First-principles data

Y₄C₇ in P2₁/c by r2SCAN+rVV10 → rigidity modulus 69 GPa, Young's modulus (Y) 174 GPa
CsNaSiAs₂ in Cmme by r2SCAN+rVV10 → calculated density 3.80 g/cm³, energy relative to competing phases -17 meV per atom, cohesive energy (E_coh) 3.13 eV atom⁻¹
magnesium pyroarsenate in P2₁/c by r²SCAN → formation energy -2.02 eV atom⁻¹
Sr₆Ge₂OS in P2₁/c by r²SCAN → calculated density 4.02 g/cm³, cohesive energy (E_coh) 3.85 eV atom⁻¹
Sc₈Si₅ in I4/mcm by r²SCAN → calculated density 3.27 g/cm³, energy relative to competing phases 61 meV per atom, cohesive energy (E_coh) 5.02 eV atom⁻¹, N(EF) 0.91 per eV per atom
MgSc8(SH)6S10 in C2 by r²SCAN → calculated density 2.41 g/cm³, energy relative to competing phases 51 meV per atom, cohesive energy (E_coh) 4.59 eV atom⁻¹
CaCdIn(OH)S3 in P3m1 by HSE06+D3 → calculated direct gap Eg^dir 1.52 eV, calculated energy gap including spin-orbit interaction 1.50 eV, calculated density 4.16 g/cm³, energy relative to competing phases 63 meV per atom
Ti₂BO in R3̄m by r²SCAN → calculated density 4.99 g/cm³, energy relative to competing phases 55 meV per atom, cohesive energy (E_coh) 6.41 eV atom⁻¹, N(EF) 0.26 per eV per atom
Ni₄Ga₃Ge₄ in R3̄m, temperature: 1200 by PET-MAD, by classical dynamics → average linear CTE (300–1200 K, MD with a universal MLIP) 18.6 ×10⁻⁶ K⁻¹
Ti₃N₂S in P6₃/mmc by r²SCAN → calculated density 5.08 g/cm³, cohesive energy (E_coh) 6.20 eV atom⁻¹, N(EF) 0.329 per eV per atom
KNb13O33 in Pmmm by PBEsol → net spin moment 0.00 μB per atom
BaSr₂VO₅ in I4/mcm by r²SCAN → formation energy -3.00 eV atom⁻¹
KNa2AuO2 in Ibam by r²SCAN → formation energy -1.16 eV atom⁻¹
Zr2GeO6 in C2/c by PBEsol → rigidity modulus 61 GPa, Young's modulus (Y) 167 GPa
In₈W₇Se₁₄S₈ in R3 by r²SCAN → rigidity modulus 14 GPa, Young's modulus (Y) 36 GPa
La3DyNi4 in P3m1 by r²SCAN (remark: 4f levels left out) → calculated energy gap 0.00 eV
V3W13SnAs in I4mm by PBEsol → net spin moment 0.00 μB per atom
Cu₅PdSe₄ in P4̄, (101)-oriented surface by r²SCAN → surface energy 0.50 J m⁻²
Ba2RhPd in R-3m, (0001) surface by r²SCAN → surface energy 0.09 J m⁻²
Pt3Ga2Si4 in P4/mbm by r²SCAN (remark: with spin-orbit coupling) → energy relative to competing phases 42 meV per atom
Mg₄TeSe₃ in P3m1 by r2SCAN+rVV10 → formation energy -1.33 eV atom⁻¹
Ga₇MoSi₈O₂₈ in P1 by r²SCAN → average volume per atom 10.9 Å³ per atom
Sr5V3O13 in P-6 by HSEsol → formation energy -2.95 eV atom⁻¹
Sc₉B₆N₄H₄ in P3m1 by r²SCAN → formation energy -1.27 eV atom⁻¹